intermetallic Y₈Ag₂Ga(1 1 0) (space group C2/m), film 9.8 angstroms in thickness by LDA => work function 2.3 eV
intermetallic Pd₃Au₂In₂Sn(112̄0) (space group R3m), film 11.1 angstroms in thickness by HSE => work function 4.5 eV
ordered Ti₂Ga₀.₅Al₀.₅N(112̄0) (space group P6̄m2), film 5.9 angstroms in thickness by HSE => work function 3.2 eV
HfPdGa2 (space group Pnma), (100) surface, 13.0 Å film by HSE12s+SOC => work function 4.2 eV
calcium ruthenium carbide CaRu₂C₂ (space group I4/mmm), (1 0 0) face, film 7.5 angstroms in thickness by GGA-PBEsol => work function 4.5 eV
intermetallic MgScGa(101̄0) (space group P6̄2m), film 18.1 angstroms in thickness by GGA-PBEsol => work function 3.6 eV
intermetallic ZrAu₂(1 0 0) (space group I4/mmm), film 7.1 angstroms in thickness by r²SCAN => work function 4.1 eV
intermetallic BaLa₃(1 1 0) (space group P4/mmm), film 5.2 angstroms in thickness by HSE => work function 2.4 eV
intermetallic La₃Zn₂Al, (110)-oriented slab, approximately 13 Å thick, with Cd on the outermost Al sites by HSE => work function 3.1 eV
Zr6ZnSb2 (space group P-62m), (10-10) surface, 6.6 Å film by BEEF-vdW => work function 3.9 eV
ZrPtIn (space group F-43m), (110) surface, 4.5 Å film by r2SCAN+SOC => work function 4.3 eV
intermetallic Ir₂Pt, (010)-oriented slab, around 12 Å in thickness by TM => work function 5.6 eV